Calculated properties

Task: estimate the r2SCAN meta-GGA result for TaPt3 in I4/mmm.
Answer: elastic constant C33 386.3 GPa, elastic constant C44 134.4 GPa, Poisson's ratio (Hill average) 0.321, longitudinal speed of sound in a polycrystal 4.621 km/s, transverse speed of sound in a polycrystal 2.373 km/s and elastic Debye temperature 316.5 K

Task: estimate the DFT-LDA result for BaAu$_{2}$ in P6/mmm, No. 191.
Answer: elastic constant C33 52.83 GPa, elastic constant C44 23.73 GPa, Poisson's ratio (Hill average) 0.352, longitudinal speed of sound in a polycrystal 2.761 km/s, transverse speed of sound in a polycrystal 1.321 km/s and elastic Debye temperature 148.9 K

Q: What does HSE06 hybrid DFT give for MoPd$_{7}$ in P$\bar{6}$m2, No. 187?
A: The elastic constant C33 is 349.6 GPa, the elastic constant C44 is 42.59 GPa, the Poisson's ratio (Hill average) is 0.362, the longitudinal speed of sound in a polycrystal is 4.901 km/s, the transverse speed of sound in a polycrystal is 2.276 km/s and the elastic Debye temperature is 310.9 K.

Q: What does DFT (PBEsol) give for Hf2Zr2C3O in R-3m?
A: The elastic constant C33 is 402.1 GPa, the elastic constant C44 is 161.2 GPa, the Poisson's ratio (Hill average) is 0.220, the longitudinal speed of sound in a polycrystal is 6.658 km/s, the transverse speed of sound in a polycrystal is 3.991 km/s and the elastic Debye temperature is 569.3 K.